Calculated properties

transition-state theory with Eckart tunneling on r2SCAN-D4//ωB97X-D3(BJ) gives the gas-phase oxidative addition CoCp(CO) + NH3 → CoH(NH2)Cp(CO) (remark: the same calculation in ωB97M-V missed its lab check on rates; needs a change of spin, so may be far slower; may be far slower at low pressure) a log10(k_∞/cm³ molecule⁻¹ s⁻¹) at 100 °C on the singlet surface of -21.2, a log10(k_∞/cm³ molecule⁻¹ s⁻¹) at 200 °C on the singlet surface of -19.7, a log10(k_∞/cm³ molecule⁻¹ s⁻¹) at 300 °C on the singlet surface of -18.7 and a log10(k_∞/cm³ molecule⁻¹ s⁻¹) at 400 °C on the singlet surface of -18.0.
transition-state theory with Eckart tunneling on ωB97M-V//ωB97X-D3(BJ) gives the gas-phase ligand exchange Mo(CH2CHCH2)Cp(CO)2 + SiH2Cl2 → MoCpCl(CO)2 + SiH2ClCH2CHCH2 (remark: not checked against measurements; part of the path wasn't followed, so the barrier may be higher) a log10 of the high-pressure-limit rate constant (cm³ molecule⁻¹ s⁻¹) at 100 °C of -36.1, a log10 of the high-pressure-limit rate constant (cm³ molecule⁻¹ s⁻¹) at 200 °C of -31.8, a log10 of the high-pressure-limit rate constant (cm³ molecule⁻¹ s⁻¹) at 300 °C of -28.9 and a log10 of the high-pressure-limit rate constant (cm³ molecule⁻¹ s⁻¹) at 400 °C of -26.9.